DFT results

According to r2SCAN+D3(BJ)-ATM, a Sb substitutional on Ge (Sb_Ge) in ZrSr2GeO6 [Fm-3m, no. 225] (1 of 4 replaced) has a calculated widest gap near the Fermi level of 3.708 eV and a calculated gap between filled and empty levels of 0.000 eV. At the mBEEF level, a Mg substitutional on Co (Mg_Co) in CoTiSi [P-62m, no. 189] (1 of 9 replaced) shows a density of states within about 0.4 eV of the Fermi level of 0.625 states/eV per atom.